Calculated properties

CaMgScIn (F-43m), Li substituting for Mg, 1 in 8 by DFT (PBEsol) => substitutional energy 0.06 eV
Ba<sub>2</sub>HfSe<sub>4</sub> (P2<sub>1</sub>/m, #11), tantalum on the hafnium site (Ta<sub>Hf</sub>), 1 in 4 by r²SCAN+rVV10 => substitutional energy 2.45 eV
LaIr<sub>2</sub>B<sub>2</sub>N (I4/mmm, #139), sulfur on the nitrogen site (S<sub>N</sub>), 1 in 5 by DFT (PBEsol) => substitutional energy 0.86 eV
ScCoFeGe<sub>2</sub> (I-4m2, #119), nickel on the iron site (Ni<sub>Fe</sub>), 1 in 5 by r2SCAN meta-GGA => substitutional energy -1.06 eV
PbRu<sub>2</sub>TiO<sub>6</sub> (R3, #146), bismuth on the lead site (Bi<sub>Pb</sub>), 1 in 4 by WC (remark: doubtful: it includes the strain energy of another functional's geometry) => substitutional energy 0.33 eV
Pb<sub>8</sub>SSe<sub>6</sub>Te (Cmmm, #65), antimony on the selenium site (Sb<sub>Se</sub>) (site 2 of 2), 1 in 12 by AM05 (remark: doubtful: it includes the strain energy of another functional's geometry) => substitutional energy 1.93 eV
dicalcium stannate (Imma, #74), bismuth on the tin site (Bi<sub>Sn</sub>), 1 in 4 by DFT-LDA (remark: doubtful: it includes the strain energy of another functional's geometry) => substitutional energy 2.59 eV
Y<sub>2</sub>Pt<sub>3</sub>Cu (P6<sub>3</sub>/mmc, #194), tantalum on the yttrium site (Ta<sub>Y</sub>), 1 in 12 by AM05 (remark: doubtful: it includes the strain energy of another functional's geometry) => substitutional energy 2.60 eV